Relaxed structures from a DFT study of Ir on Nb's site at the 1/2⟨111⟩ edge dislocation in Nb (Im-3m)

They can include metastable forms and reference structures, such as a clean host or a free molecule. Learned potentials proposed many of the starting structures, and made any amorphous part.

The defect in the dipole's cell (IrNb413), relaxed in PBEsol with the first 233 atoms held:
414
Lattice="32.6508 0 0 0.5205 27.8185 -2.6723 0 0 8.0168" pbc="T T T"
Nb 3.41 17.716 -1.375
Nb 6.192 17.789 -1.361
Nb 11.879 22.409 -1.353
Nb 11.954 26.943 -1.353
Nb 9.033 27.004 -1.351
Nb 14.547 17.658 -1.321
Nb 8.995 17.804 -1.336
Nb 11.789 17.762 -1.32
Nb 6.155 22.422 -1.344
Nb 9.017 22.437 -1.348
Nb 3.171 26.859 -1.346
Nb 6.121 26.969 -1.348
Nb 3.302 5.685 -0.053
Nb 6.39 5.885 -0.086
Nb 15.481 1.141 0.003
Nb 3.584 1.307 -0.032
Nb 12.477 1.31 0.004
Nb 6.557 1.438 -0.029
Nb 9.505 1.443 -0.002
Nb 21.5 5.403 -0.008
Nb 27.224 5.407 -0.016
Nb 18.624 5.462 0.002
Nb 30.104 5.469 -0.021
Nb 0.351 5.561 -0.037
Nb 15.724 5.557 0.021
Nb 12.765 5.692 0.037
Nb 21.573 10.046 -0.038
Nb 24.371 10.016 -0.019
Nb 27.172 10.042 0.006
Nb 18.805 10.137 -0.041
Nb 29.946 10.129 0.016
Nb 16.091 10.279 -0.03
Nb 32.67 10.267 0.012
Nb 2.693 10.448 0
Nb 13.425 10.468 -0.014
Nb 5.356 10.669 -0.003
Nb 10.761 10.688 -0.009
Nb 8.059 10.792 -0.005
Nb 2.559 15.285 -0.034
Nb 13.566 15.306 0.016
Nb 5.293 15.411 -0.029
Nb 10.831 15.423 0.014
Nb 8.061 15.461 -0.008
Nb 5.227 20.105 -0.019
Nb 8.063 20.132 -0.009
Nb 10.899 20.116 -0.001
Nb 13.72 20.061 -0.001
Nb 13.863 24.626 -0.031
Nb 5.172 24.683 -0.001
Nb 8.065 24.728 -0.011
Nb 10.952 24.707 -0.021
Nb 9.659 5.895 0.06
Nb 4.67 8.166 1.25
Nb 7.227 8.385 1.241
Nb 17.57 3.249 1.349
Nb 32.135 3.3 1.299
Nb 2.482 3.455 1.286
Nb 5.515 3.633 1.29
Nb 8.533 3.694 1.328
Nb 20.587 7.726 1.312
Nb 23.418 7.691 1.316
Nb 26.255 7.699 1.328
Nb 29.085 7.746 1.334
Nb 17.778 7.8 1.318
Nb 31.895 7.833 1.331
Nb 15.009 7.916 1.344
Nb 2.006 7.959 1.305
Nb 17.977 12.588 1.302
Nb 31.684 12.628 1.341
Nb 1.711 12.812 1.332
Nb 15.299 12.77 1.318
Nb 4.395 12.996 1.317
Nb 12.624 12.958 1.338
Nb 7.131 13.103 1.322
Nb 9.905 13.091 1.343
Nb 4.333 17.747 1.3
Nb 7.125 17.8 1.319
Nb 9.928 17.796 1.343
Nb 4.239 22.39 1.33
Nb 7.11 22.431 1.327
Nb 9.97 22.432 1.323
Nb 12.837 22.391 1.317
Nb 4.16 26.903 1.324
Nb 12.938 26.906 1.319
Nb 7.095 26.991 1.324
Nb 10.002 26.994 1.32
Nb 14.587 3.4 1.363
Nb 11.556 3.588 1.361
Nb 12.324 8.103 1.392
Nb 9.76 8.363 1.449
Nb 12.713 17.734 1.354
Nb 1.583 1.199 2.643
Nb 4.579 1.356 2.639
Nb 7.54 1.46 2.65
Nb 31.067 5.497 2.647
Nb 1.327 5.598 2.631
Nb 4.307 5.744 2.611
Nb 7.445 5.911 2.619
Nb 22.504 10.029 2.639
Nb 19.723 10.1 2.63
Nb 16.988 10.227 2.637
Nb 3.465 15.334 2.638
Nb 6.213 15.436 2.649
Nb 11.918 24.685 2.648
Nb 13.477 1.254 2.675
Nb 10.491 1.409 2.674
Nb 19.585 5.438 2.669
Nb 22.454 5.392 2.662
Nb 28.182 5.424 2.655
Nb 16.697 5.521 2.687
Nb 13.761 5.641 2.702
Nb 10.708 5.841 2.738
Nb 25.306 10.019 2.662
Nb 28.101 10.064 2.683
Nb 30.86 10.171 2.688
Nb 0.913 10.322 2.68
Nb 14.311 10.4 2.653
Nb 3.578 10.52 2.668
Nb 11.655 10.622 2.663
Nb 6.257 10.727 2.669
Nb 8.96 10.781 2.669
Nb 14.467 15.253 2.684
Nb 11.748 15.392 2.689
Nb 8.987 15.458 2.673
Nb 6.172 20.118 2.656
Nb 9.008 20.131 2.667
Nb 11.842 20.102 2.672
Nb 6.139 24.705 2.668
Nb 9.026 24.729 2.659
Nb 5.519 8.267 3.889
Nb 0.478 3.348 3.967
Nb 15.587 3.345 4.031
Nb 3.492 3.516 3.958
Nb 12.568 3.525 4.036
Nb 6.523 3.672 3.973
Nb 9.539 3.677 4.014
Nb 21.529 7.71 3.985
Nb 24.364 7.689 3.992
Nb 27.2 7.711 4.003
Nb 18.711 7.77 3.987
Nb 30.025 7.771 4.008
Nb 0.172 7.871 3.996
Nb 15.926 7.873 4.006
Nb 2.905 8.016 3.965
Nb 13.208 8.029 4.043
Nb 8.07 8.384 3.988
Nb 18.876 12.534 3.97
Nb 16.19 12.708 3.986
Nb 32.579 12.689 4.011
Nb 2.602 12.876 4
Nb 13.518 12.897 4.004
Nb 5.299 13.046 3.986
Nb 8.057 13.111 4.001
Nb 10.819 13.059 4.019
Nb 13.632 17.699 4.026
Nb 5.261 17.772 3.977
Nb 8.06 17.805 4
Nb 10.86 17.782 4.021
Nb 5.198 22.408 4.001
Nb 8.063 22.436 3.999
Nb 10.923 22.423 3.994
Nb 13.797 22.369 3.985
Nb 5.144 26.94 3.997
Nb 13.928 26.86 3.991
Nb 8.065 27.003 3.995
Nb 10.976 26.972 3.992
Nb 10.613 8.295 4.126
Nb 14.479 1.197 5.348
Nb 2.585 1.254 5.315
Nb 5.571 1.402 5.312
Nb 11.483 1.362 5.349
Nb 8.523 1.462 5.334
Nb 20.543 5.418 5.339
Nb 26.268 5.395 5.329
Nb 29.142 5.445 5.326
Nb 32.032 5.528 5.313
Nb 2.31 5.639 5.299
Nb 5.342 5.82 5.266
Nb 23.437 10.02 5.318
Nb 26.24 10.027 5.343
Nb 20.645 10.069 5.304
Nb 17.893 10.18 5.306
Nb 15.199 10.337 5.321
Nb 1.804 10.383 5.349
Nb 12.541 10.544 5.335
Nb 4.464 10.599 5.34
Nb 9.86 10.743 5.339
Nb 7.158 10.771 5.339
Nb 1.658 15.23 5.313
Nb 4.376 15.377 5.312
Nb 7.136 15.454 5.328
Nb 4.285 20.088 5.324
Nb 7.117 20.128 5.332
Nb 9.954 20.126 5.343
Nb 12.782 20.083 5.344
Nb 4.203 24.656 5.346
Nb 7.102 24.72 5.337
Nb 9.988 24.722 5.328
Nb 12.888 24.658 5.317
Nb 17.661 5.49 5.352
Nb 14.746 5.596 5.37
Nb 11.752 5.76 5.393
Nb 8.58 5.912 5.356
Nb 29.026 10.093 5.359
Nb 31.768 10.217 5.36
Nb 15.363 15.196 5.351
Nb 9.91 15.445 5.353
Nb 12.66 15.353 5.362
Nb 1.477 3.4 6.634
Nb 4.504 3.579 6.631
Nb 3.794 8.084 6.621
Nb 6.368 8.347 6.551
Nb 16.581 3.294 6.699
Nb 13.58 3.459 6.709
Nb 10.547 3.64 6.699
Nb 7.53 3.692 6.659
Nb 19.647 7.746 6.658
Nb 22.473 7.699 6.658
Nb 25.31 7.691 6.669
Nb 28.143 7.726 6.677
Nb 16.848 7.834 6.669
Nb 30.961 7.8 6.679
Nb 1.093 7.912 6.66
Nb 14.101 7.968 6.701
Nb 8.903 8.386 6.742
Nb 17.082 12.647 6.652
Nb 0.82 12.751 6.68
Nb 14.409 12.833 6.669
Nb 3.497 12.938 6.667
Nb 11.725 13.014 6.689
Nb 6.211 13.083 6.66
Nb 8.982 13.107 6.681
Nb 11.458 8.194 6.768
Nb 22.588 17.099 -1.359
Nb 27.973 17.189 -1.351
Nb 19.909 17.299 -1.357
Nb 30.642 17.413 -1.352
Nb 0.674 17.588 -1.369
Nb 23.796 21.959 -1.397
Nb 20.682 22.069 -1.42
Nb 17.685 22.238 -1.391
Nb 14.762 22.343 -1.368
Nb 20.928 26.48 -1.37
Nb 17.93 26.641 -1.366
Nb 14.927 26.807 -1.357
Nb 25.277 17.088 -1.346
Nb 17.245 17.504 -1.34
Nb 30.068 22.16 -1.287
Nb 33.025 22.281 -1.318
Nb 3.275 22.369 -1.338
Nb 23.898 26.367 -1.348
Nb 26.842 26.415 -1.341
Nb 29.814 26.543 -1.328
Nb 32.821 26.704 -1.334
Nb 26.992 21.957 -1.242
Nb 21.835 19.521 -0.158
Nb 19.239 19.811 -0.067
Nb 19.855 24.304 -0.063
Nb 16.835 24.49 -0.052
Nb 24.353 0.824 -0.011
Nb 21.438 0.864 -0.003
Nb 27.271 0.874 -0.019
Nb 18.481 0.976 -0.004
Nb 30.232 0.988 -0.018
Nb 0.581 1.143 -0.028
Nb 24.361 5.386 -0.013
Nb 24.38 14.735 -0.016
Nb 21.629 14.781 -0.032
Nb 27.13 14.774 -0.004
Nb 18.93 14.945 -0.021
Nb 29.838 14.919 -0.007
Nb 16.255 15.134 0
Nb 32.518 15.11 -0.023
Nb 24.393 19.585 -0.004
Nb 32.257 19.937 0.002
Nb 2.402 20.043 -0.019
Nb 16.513 19.964 -0.023
Nb 25.867 24.122 0.019
Nb 22.865 24.161 -0.049
Nb 28.882 24.258 0.036
Nb 31.913 24.445 0.027
Nb 2.244 24.588 0.01
Nb 26.951 19.495 0.12
Nb 29.534 19.774 0.051
Nb 21.773 21.965 1.217
Nb 20.5 3.142 1.34
Nb 23.394 3.098 1.329
Nb 26.284 3.112 1.317
Nb 29.191 3.185 1.308
Nb 20.694 12.444 1.296
Nb 23.452 12.374 1.312
Nb 26.218 12.385 1.331
Nb 28.97 12.472 1.346
Nb 23.49 17.091 1.311
Nb 26.174 17.115 1.327
Nb 20.796 17.213 1.321
Nb 28.866 17.257 1.32
Nb 18.134 17.442 1.326
Nb 31.535 17.474 1.315
Nb 1.58 17.635 1.298
Nb 15.454 17.612 1.347
Ir 24.9 22.042 1.322
Nb 18.666 22.189 1.269
Nb 1.35 22.315 1.347
Nb 15.725 22.313 1.294
Nb 21.931 26.409 1.313
Nb 24.873 26.355 1.326
Nb 27.819 26.429 1.336
Nb 18.942 26.576 1.308
Nb 30.81 26.592 1.34
Nb 1.17 26.757 1.332
Nb 15.929 26.751 1.313
Nb 27.997 22.003 1.42
Nb 31.071 22.202 1.37
Nb 22.699 19.445 2.529
Nb 22.542 14.751 2.645
Nb 19.824 14.881 2.645
Nb 0.762 15.17 2.645
Nb 20.135 19.737 2.581
Nb 17.435 19.921 2.637
Nb 23.888 24.104 2.626
Nb 20.872 24.235 2.607
Nb 17.834 24.431 2.614
Nb 14.847 24.585 2.635
Nb 22.416 0.832 2.668
Nb 25.327 0.829 2.655
Nb 19.473 0.926 2.671
Nb 28.254 0.9 2.656
Nb 31.229 1.037 2.653
Nb 16.484 1.081 2.673
Nb 25.314 5.388 2.658
Nb 25.298 14.737 2.66
Nb 28.04 14.81 2.671
Nb 30.733 14.982 2.66
Nb 17.146 15.073 2.666
Nb 25.249 19.58 2.684
Nb 30.438 19.838 2.704
Nb 0.534 19.975 2.664
Nb 14.655 20.036 2.666
Nb 3.342 20.069 2.652
Nb 26.889 24.178 2.698
Nb 29.898 24.327 2.706
Nb 32.909 24.499 2.693
Nb 3.224 24.625 2.678
Nb 27.821 19.563 2.788
Nb 22.773 21.926 3.884
Nb 19.671 22.14 3.925
Nb 21.467 3.119 4.008
Nb 24.355 3.091 3.996
Nb 27.247 3.127 3.985
Nb 18.552 3.205 4.017
Nb 30.164 3.214 3.979
Nb 21.61 12.409 3.971
Nb 24.373 12.368 3.991
Nb 27.138 12.404 4.01
Nb 29.88 12.517 4.018
Nb 21.693 17.149 3.992
Nb 24.389 17.074 3.987
Nb 27.074 17.133 3.999
Nb 29.755 17.339 4
Nb 19.023 17.376 3.994
Nb 32.429 17.533 3.983
Nb 16.354 17.562 4.012
Nb 2.49 17.68 3.97
Nb 25.994 21.961 4.042
Nb 32.046 22.247 4.031
Nb 2.312 22.344 4.013
Nb 16.703 22.277 3.957
Nb 22.904 26.401 3.992
Nb 25.846 26.372 4
Nb 19.937 26.525 3.978
Nb 28.821 26.498 4.02
Nb 16.931 26.696 3.981
Nb 31.821 26.652 4.014
Nb 2.171 26.808 4.002
Nb 29.068 22.097 4.056
Nb 23.564 19.466 5.244
Nb 20.998 19.656 5.216
Nb 23.38 0.824 5.34
Nb 26.292 0.839 5.327
Nb 20.458 0.886 5.34
Nb 29.239 0.939 5.325
Nb 17.484 1.026 5.342
Nb 32.23 1.088 5.32
Nb 23.407 5.387 5.332
Nb 23.461 14.733 5.325
Nb 26.215 14.747 5.334
Nb 20.723 14.823 5.312
Nb 28.943 14.857 5.343
Nb 18.038 15.012 5.331
Nb 31.625 15.049 5.326
Nb 18.344 19.873 5.293
Nb 1.464 20.013 5.33
Nb 15.588 20.003 5.33
Nb 24.876 24.131 5.331
Nb 21.88 24.191 5.282
Nb 18.846 24.376 5.282
Nb 15.84 24.54 5.3
Nb 26.078 19.484 5.438
Nb 28.654 19.702 5.427
Nb 31.338 19.894 5.361
Nb 27.874 24.213 5.381
Nb 30.904 24.394 5.377
Nb 1.253 24.545 5.36
Nb 31.147 3.255 6.646
Nb 22.531 12.388 6.649
Nb 19.783 12.484 6.64
Nb 22.429 3.106 6.675
Nb 25.317 3.101 6.663
Nb 19.525 3.176 6.687
Nb 28.215 3.151 6.653
Nb 25.298 12.372 6.669
Nb 28.057 12.433 6.688
Nb 30.783 12.571 6.689

The defect in the dipole's cell (IrNb413), relaxed in PBEsol with the first 230 atoms held:
414
Lattice="32.6508 0 0 0.5205 27.8185 -2.6723 0 0 8.0168" pbc="T T T"
Nb 25.284 17.039 -1.354
Nb 22.582 17.095 -1.353
Nb 23.793 21.912 -1.389
Nb 20.648 22.086 -1.402
Nb 17.668 22.239 -1.383
Nb 23.89 26.363 -1.35
Nb 20.927 26.477 -1.362
Nb 17.927 26.644 -1.361
Nb 14.924 26.809 -1.356
Nb 19.906 17.304 -1.349
Nb 17.246 17.505 -1.334
Nb 26.84 26.405 -1.327
Nb 3.302 5.685 -0.053
Nb 6.39 5.885 -0.086
Nb 21.847 19.557 -0.133
Nb 19.237 19.814 -0.052
Nb 19.835 24.319 -0.05
Nb 24.354 0.816 -0.009
Nb 21.44 0.858 -0.006
Nb 27.271 0.87 -0.011
Nb 18.482 0.978 -0.004
Nb 15.481 1.141 0.003
Nb 12.477 1.31 0.004
Nb 21.5 5.403 -0.008
Nb 24.36 5.384 -0.013
Nb 27.224 5.407 -0.016
Nb 18.624 5.462 0.002
Nb 30.104 5.469 -0.021
Nb 0.351 5.561 -0.037
Nb 15.724 5.557 0.021
Nb 12.765 5.692 0.037
Nb 21.573 10.046 -0.038
Nb 24.371 10.016 -0.019
Nb 27.172 10.042 0.006
Nb 18.805 10.137 -0.041
Nb 29.946 10.129 0.016
Nb 16.091 10.279 -0.03
Nb 13.425 10.468 -0.014
Nb 24.377 14.71 -0.019
Nb 21.621 14.776 -0.034
Nb 27.14 14.761 -0.001
Nb 18.927 14.946 -0.017
Nb 16.256 15.135 0.001
Nb 24.396 19.438 -0.031
Nb 25.882 24.14 0.009
Nb 22.866 24.154 -0.032
Nb 16.822 24.494 -0.044
Nb 9.659 5.895 0.06
Nb 4.67 8.166 1.25
Nb 7.227 8.385 1.241
Nb 20.5 3.145 1.339
Nb 23.394 3.094 1.328
Nb 26.281 3.11 1.319
Nb 17.57 3.249 1.349
Nb 29.187 3.184 1.31
Nb 32.135 3.3 1.299
Nb 2.482 3.455 1.286
Nb 5.515 3.633 1.29
Nb 8.533 3.694 1.328
Nb 20.587 7.726 1.312
Nb 23.418 7.691 1.316
Nb 26.255 7.699 1.328
Nb 29.085 7.746 1.334
Nb 17.778 7.8 1.318
Nb 31.895 7.833 1.331
Nb 15.009 7.916 1.344
Nb 2.006 7.959 1.305
Nb 20.691 12.442 1.295
Nb 23.449 12.367 1.309
Nb 26.223 12.377 1.333
Nb 28.975 12.471 1.346
Nb 17.977 12.588 1.302
Nb 15.299 12.77 1.318
Nb 23.482 17.05 1.316
Nb 26.185 17.077 1.317
Nb 20.791 17.225 1.321
Nb 18.135 17.444 1.333
Nb 24.929 21.908 1.348
Nb 21.684 22.006 1.252
Nb 18.651 22.197 1.285
Nb 21.92 26.427 1.311
Nb 24.873 26.358 1.333
Nb 27.831 26.449 1.347
Nb 18.929 26.586 1.311
Nb 15.924 26.755 1.314
Nb 14.587 3.4 1.363
Nb 11.556 3.588 1.361
Nb 12.324 8.103 1.392
Nb 9.76 8.363 1.449
Nb 22.695 19.476 2.53
Nb 31.067 5.497 2.647
Nb 1.327 5.598 2.631
Nb 4.307 5.744 2.611
Nb 7.445 5.911 2.619
Nb 22.504 10.029 2.639
Nb 19.723 10.1 2.63
Nb 16.988 10.227 2.637
Nb 22.532 14.739 2.639
Nb 19.82 14.884 2.649
Nb 20.125 19.745 2.602
Nb 17.428 19.921 2.644
Nb 20.848 24.253 2.623
Nb 17.82 24.44 2.623
Nb 22.415 0.834 2.666
Nb 25.322 0.824 2.663
Nb 19.474 0.93 2.667
Nb 28.252 0.904 2.662
Nb 16.484 1.085 2.673
Nb 13.477 1.254 2.675
Nb 19.585 5.438 2.669
Nb 22.454 5.392 2.662
Nb 25.314 5.388 2.658
Nb 28.182 5.424 2.655
Nb 16.697 5.521 2.687
Nb 13.761 5.641 2.702
Nb 10.708 5.841 2.738
Nb 25.306 10.019 2.662
Nb 28.101 10.064 2.683
Nb 30.86 10.171 2.688
Nb 14.311 10.4 2.653
Nb 11.655 10.622 2.663
Nb 25.303 14.714 2.66
Nb 17.146 15.073 2.667
Nb 25.23 19.433 2.723
Nb 23.873 24.131 2.653
Nb 26.89 24.174 2.693
Nb 5.519 8.267 3.889
Nb 22.733 21.94 3.919
Nb 21.468 3.121 4.008
Nb 24.356 3.092 3.997
Nb 27.246 3.13 3.988
Nb 18.552 3.208 4.018
Nb 30.165 3.218 3.98
Nb 0.478 3.348 3.967
Nb 15.587 3.345 4.031
Nb 12.568 3.525 4.036
Nb 6.523 3.672 3.973
Nb 9.539 3.677 4.014
Nb 21.529 7.71 3.985
Nb 24.364 7.689 3.992
Nb 27.2 7.711 4.003
Nb 18.711 7.77 3.987
Nb 30.025 7.771 4.008
Nb 0.172 7.871 3.996
Nb 15.926 7.873 4.006
Nb 2.905 8.016 3.965
Nb 13.208 8.029 4.043
Nb 8.07 8.384 3.988
Nb 21.606 12.408 3.969
Nb 24.373 12.36 3.989
Nb 27.144 12.4 4.012
Nb 18.876 12.534 3.97
Nb 16.19 12.708 3.986
Nb 24.383 17.029 3.989
Nb 21.682 17.154 3.994
Nb 19.022 17.378 4
Nb 16.354 17.561 4.016
Nb 19.643 22.148 3.95
Nb 16.693 22.278 3.967
Nb 22.907 26.388 3.986
Nb 25.856 26.374 4.014
Nb 19.931 26.53 3.982
Nb 16.925 26.699 3.984
Nb 10.613 8.295 4.126
Nb 26.003 21.923 4.066
Nb 23.555 19.439 5.239
Nb 20.999 19.66 5.246
Nb 23.385 0.819 5.338
Nb 26.294 0.843 5.334
Nb 20.46 0.89 5.339
Nb 29.24 0.946 5.333
Nb 17.484 1.03 5.343
Nb 14.479 1.197 5.348
Nb 20.543 5.418 5.339
Nb 23.407 5.386 5.333
Nb 26.268 5.395 5.329
Nb 29.142 5.445 5.326
Nb 32.032 5.528 5.313
Nb 2.31 5.639 5.299
Nb 5.342 5.82 5.266
Nb 23.437 10.02 5.318
Nb 26.24 10.027 5.343
Nb 20.645 10.069 5.304
Nb 17.893 10.18 5.306
Nb 15.199 10.337 5.321
Nb 12.541 10.544 5.335
Nb 23.452 14.719 5.317
Nb 26.226 14.729 5.34
Nb 20.717 14.826 5.315
Nb 18.036 15.011 5.334
Nb 18.34 19.873 5.304
Nb 24.876 24.126 5.34
Nb 21.859 24.197 5.301
Nb 18.825 24.383 5.294
Nb 15.83 24.543 5.306
Nb 17.661 5.49 5.352
Nb 14.746 5.596 5.37
Nb 11.752 5.76 5.393
Nb 8.58 5.912 5.356
Nb 29.026 10.093 5.359
Nb 31.768 10.217 5.36
Nb 26.088 19.455 5.444
Nb 31.147 3.257 6.648
Nb 1.477 3.4 6.634
Nb 3.794 8.084 6.621
Nb 6.368 8.347 6.551
Nb 22.526 12.383 6.646
Nb 19.78 12.485 6.64
Nb 22.432 3.104 6.676
Nb 25.318 3.097 6.667
Nb 19.529 3.174 6.687
Nb 28.215 3.155 6.657
Nb 16.581 3.294 6.699
Nb 13.58 3.459 6.709
Nb 10.547 3.64 6.699
Nb 7.53 3.692 6.659
Nb 19.647 7.746 6.658
Nb 22.473 7.699 6.658
Nb 25.31 7.691 6.669
Nb 28.143 7.726 6.677
Nb 16.848 7.834 6.669
Nb 30.961 7.8 6.679
Nb 1.093 7.912 6.66
Nb 14.101 7.968 6.701
Nb 8.903 8.386 6.742
Nb 25.299 12.364 6.67
Nb 28.062 12.431 6.688
Nb 17.082 12.647 6.652
Nb 14.409 12.833 6.669
Nb 11.458 8.194 6.768
Nb 27.982 17.199 -1.357
Nb 30.641 17.42 -1.367
Nb 0.685 17.596 -1.375
Nb 3.42 17.727 -1.371
Nb 14.756 22.343 -1.364
Nb 11.872 22.406 -1.351
Nb 11.95 26.94 -1.353
Nb 6.121 26.963 -1.351
Nb 9.027 26.997 -1.352
Nb 14.546 17.66 -1.32
Nb 6.182 17.815 -1.344
Nb 8.987 17.809 -1.333
Nb 11.788 17.766 -1.317
Nb 27.054 21.978 -1.278
Nb 30.111 22.168 -1.315
Nb 3.296 22.344 -1.339
Nb 33.057 22.271 -1.326
Nb 6.143 22.384 -1.329
Nb 9.001 22.425 -1.345
Nb 29.827 26.547 -1.328
Nb 32.834 26.706 -1.333
Nb 3.176 26.852 -1.345
Nb 30.234 0.992 -0.014
Nb 0.584 1.144 -0.025
Nb 3.586 1.306 -0.031
Nb 6.557 1.436 -0.031
Nb 9.504 1.443 -0.003
Nb 32.67 10.27 0.012
Nb 2.695 10.452 0.001
Nb 5.356 10.674 -0.002
Nb 10.759 10.691 -0.009
Nb 8.058 10.795 -0.005
Nb 29.844 14.927 -0.015
Nb 32.521 15.12 -0.028
Nb 2.565 15.302 -0.033
Nb 13.564 15.309 0.016
Nb 5.293 15.425 -0.027
Nb 10.825 15.431 0.016
Nb 8.053 15.476 -0.007
Nb 29.541 19.787 0.021
Nb 32.262 19.934 -0.013
Nb 2.437 20.029 -0.025
Nb 16.509 19.963 -0.017
Ir 5.229 20.093 -0.02
Nb 8.033 20.123 -0.007
Nb 10.899 20.115 0.002
Nb 13.717 20.063 0
Nb 28.918 24.283 0.027
Nb 31.945 24.449 0.02
Nb 2.267 24.573 0.005
Nb 13.857 24.625 -0.031
Nb 5.171 24.666 -0.003
Nb 8.048 24.709 -0.011
Nb 10.938 24.699 -0.021
Nb 26.941 19.525 0.102
Nb 31.685 12.632 1.34
Nb 1.713 12.82 1.331
Nb 4.395 13.005 1.319
Nb 12.622 12.961 1.338
Nb 7.13 13.111 1.321
Nb 9.903 13.093 1.342
Nb 28.868 17.277 1.316
Nb 31.529 17.484 1.301
Nb 1.586 17.639 1.293
Nb 15.453 17.613 1.349
Nb 4.345 17.771 1.288
Nb 7.115 17.812 1.317
Nb 9.915 17.803 1.343
Nb 1.371 22.302 1.336
Nb 15.721 22.313 1.302
Nb 4.252 22.353 1.311
Nb 7.094 22.409 1.324
Nb 9.952 22.422 1.323
Nb 12.828 22.392 1.32
Nb 30.829 26.601 1.342
Nb 1.184 26.757 1.334
Nb 4.162 26.899 1.326
Nb 12.933 26.903 1.318
Nb 7.09 26.982 1.32
Nb 9.997 26.989 1.317
Nb 12.71 17.736 1.357
Nb 28.098 22.056 1.376
Nb 31.098 22.207 1.354
Nb 1.585 1.196 2.644
Nb 4.58 1.353 2.639
Nb 7.538 1.457 2.649
Nb 0.762 15.179 2.641
Nb 3.464 15.342 2.644
Nb 6.211 15.452 2.647
Nb 0.554 19.971 2.645
Nb 3.354 20.058 2.631
Nb 6.156 20.11 2.634
Nb 14.838 24.587 2.638
Nb 11.91 24.683 2.65
Nb 31.233 1.038 2.653
Nb 10.488 1.405 2.675
Nb 0.914 10.324 2.68
Nb 3.579 10.525 2.669
Nb 6.256 10.73 2.668
Nb 8.96 10.784 2.668
Nb 28.048 14.808 2.668
Nb 30.736 14.992 2.652
Nb 14.465 15.255 2.685
Nb 11.744 15.397 2.691
Nb 8.988 15.46 2.678
Nb 27.785 19.627 2.744
Nb 30.439 19.848 2.681
Nb 14.65 20.035 2.671
Nb 9.002 20.128 2.658
Nb 11.837 20.103 2.674
Nb 29.932 24.345 2.699
Nb 32.939 24.501 2.687
Nb 3.235 24.621 2.679
Nb 6.132 24.688 2.662
Nb 9.02 24.73 2.664
Nb 3.492 3.516 3.958
Nb 29.884 12.52 4.018
Nb 32.58 12.693 4.01
Nb 2.603 12.883 4
Nb 13.517 12.899 4.004
Nb 5.299 13.055 3.987
Nb 8.056 13.116 4.001
Nb 10.818 13.062 4.019
Nb 27.089 17.133 3.986
Nb 29.756 17.354 3.984
Nb 32.431 17.543 3.971
Nb 2.504 17.693 3.968
Nb 13.629 17.702 4.028
Nb 5.261 17.78 3.978
Nb 8.045 17.818 4.003
Nb 10.85 17.788 4.023
Nb 29.115 22.119 4.037
Nb 32.084 22.243 4.022
Nb 2.34 22.327 4.003
Nb 5.197 22.391 4
Nb 8.041 22.42 4
Nb 10.907 22.419 3.996
Nb 13.791 22.369 3.988
Nb 28.827 26.497 4.018
Nb 31.83 26.656 4.012
Nb 2.182 26.809 4.003
Nb 5.144 26.935 3.996
Nb 13.925 26.859 3.991
Nb 8.059 27 3.993
Nb 10.971 26.97 3.992
Nb 32.232 1.094 5.322
Nb 2.586 1.252 5.316
Nb 5.571 1.401 5.31
Nb 11.481 1.36 5.347
Nb 8.521 1.46 5.331
Nb 1.805 10.385 5.349
Nb 4.464 10.602 5.341
Nb 9.859 10.744 5.339
Nb 7.157 10.776 5.338
Nb 28.949 14.864 5.335
Nb 31.628 15.056 5.32
Nb 1.655 15.236 5.309
Nb 4.38 15.394 5.318
Nb 7.138 15.46 5.326
Nb 31.347 19.895 5.342
Nb 1.477 20.004 5.332
Nb 15.584 20.002 5.336
Nb 4.3 20.08 5.343
Nb 7.106 20.12 5.349
Nb 12.775 20.085 5.345
Nb 1.271 24.551 5.35
Nb 7.095 24.712 5.332
Nb 9.976 24.717 5.328
Nb 12.88 24.656 5.318
Nb 15.362 15.197 5.351
Nb 12.656 15.357 5.363
Nb 9.907 15.451 5.355
Nb 28.655 19.715 5.385
Nb 9.937 20.124 5.351
Nb 27.904 24.223 5.37
Nb 30.938 24.401 5.368
Nb 4.207 24.64 5.35
Nb 4.505 3.579 6.63
Nb 30.787 12.574 6.689
Nb 0.82 12.754 6.68
Nb 3.498 12.949 6.668
Nb 11.723 13.016 6.689
Nb 6.212 13.092 6.66
Nb 8.98 13.113 6.681
